Simulation summary

detailed balance with unit sticking on optB88-vdW//rev-vdW-DF2 gives CH3CCH on Si-terminated tetragonal MoSi2(112) (remark: the same calculation in rev-vdW-DF2 missed its lab check on binding energies) a log10(k_des/s⁻¹) at 200 °C of -3.8, a log10(k_des/s⁻¹) at 300 °C of 0.0 and a log10(k_des/s⁻¹) at 400 °C of 2.6.

transition-state theory on r2SCAN+rVV10 predicts that the reaction RuCp2 → C10H9Ru* + H* (by C-H scission; RuCp2 = bis(cyclopentadienyl)ruthenium) at a full inhibitor layer of acetylacetone (enol) (bound by Hacac → C5H7O2* + ½ H2; 2.5 per nm²), less one molecule per cell, on bare Ru(0001) slab (1.57 nm² supercell, gas pressure 10 Pa) (remark: not checked against measurements; with estimated vibrations) has an Arrhenius activation energy at 250 °C, relative to the adsorbed state of 0.15 eV, a base-10 logarithm of the Arrhenius A factor for reaction from the adsorbed precursor state in s⁻¹ at 250 °C of 12.1, a log10(k/s⁻¹) from the adsorbed state at 250 °C of 10.7, a log10 of the reverse rate constant in s⁻¹ at 250 °C of 9.7 and a log10 of the reactive uptake coefficient at 250 °C of 0.0.